DFT results

Crystal; Space group; System; Functional; Strain energy [meV per atom]; Mean in-plane normal stress in the tension-positive convention [GPa]
gamma-N3Nb4; I4/mmm, tetragonal; -2.4% biaxial strain in the (001) plane, other dimensions held; PET-OMAD-S (machine-learned potential); 31.08; -19.13